First-principles data

At the r2SCAN+rVV10 level, Sr8ZnAg in Cmmm shows a density of states within about 0.4 eV of the Fermi level of 1.038 states/eV per atom and an energy of mixing from Sr4Zn and Sr4Ag in the I4/mmm structure of 5.535 meV/atom. At the SG4 level, Pb at the In position (16-fold site) in In6Al7 in R-3m (1 in every 24 substituted) (remark: doubtful) shows a density of states within about 0.4 eV of the Fermi level of 0.423 states/eV per atom. According to r2SCAN+SOC, Al at the Si position (site 2 of 3) in Mg9Si5 in P6_3/m (1 in every 10 substituted) has a density of states within about 0.4 eV of the Fermi level of 0.187 states/eV per atom. According to optB88-vdW, Ti substituting for Si in Ni3Si in Pm-3m (1 in 8) has a density of states within about 0.4 eV of the Fermi level of 0.633 states/eV per atom. At the optPBE-vdW level, Y substituting for La (next to 1 Sn and 5 Te) in La5SnTe4 in I4/m (1 in 15) shows a density of states within about 0.4 eV of the Fermi level of 0.642 states/eV per atom. According to r2SCAN+D3(BJ), Cs2TaBr2I4 in C2/m has a density of states within about 0.4 eV of the Fermi level of 0.698 states/eV per atom. At the rMS-RPBEl level, CaPt2Ga2 in P4/nmm shows a density of states within about 0.4 eV of the Fermi level of 0.412 states/eV per atom. At the rMS-RPBEl level, the neutral Ti vacancy in TiRuSi in Pnma (periodic cell with 24 atoms) (remark: doubtful: the average over energy may be far from the value at the Fermi level itself, and can even change the other way) shows a density of states within about 0.4 eV of the Fermi level of 0.586 states/eV per atom. At the rMS-RPBEl level, Cd at the Au position in Au2ZnGa2 in P6_3/mmc (1 in every 12 substituted) shows a density of states within about 0.4 eV of the Fermi level of 0.342 states/eV per atom. According to rev-vdW-DF2, La4Te7 in Cmm2 has a density of states within about 0.4 eV of the Fermi level of 0.149 states/eV per atom. At the HSE12 level, Cu at the Ge position in La4GeAs2 in I-42d (1 in every 4 substituted) shows a density of states within about 0.4 eV of the Fermi level of 0.656 states/eV per atom. At the DFT (r2SCAN) level, Mn at the Ni position in ZrNiInSe3 in Cmcm (1 in every 6 substituted) (remark: doubtful: the cells may differ in a second way, such as a distortion that only some of them made, so their differences needn't come from the stated change) shows a density of states within about 0.4 eV of the Fermi level of 0.320 states/eV per atom.